Formula & Symmetry & Functional & Theoretical band gap E$_{g}$ [eV] \\
\hline
Y8Cu7MgO20 & P1 & HSE06 & 3.16 \\
rhombohedral NiAgF$_{3}$ & R-3, #148 & HSE06 & 3.50 \\